First-principles data

| crystal | system | functional | ⁶⁹Ga nuclear quadrupole coupling eQV_zz/h [MHz] | Voronoi spin population of the atom [electrons] |
|---|---|---|---|---|
| GaN (gallium nitride) | N(i), charge 0, spin 1/2, about Cs symmetry, nucleus: Ga with 4 N at 1.92 to 1.95 Å, 4.56 Å from the atom with the most spin, mean of 2 alike | r2SCAN on HSE06 geometries | 5.15 | 0.002 |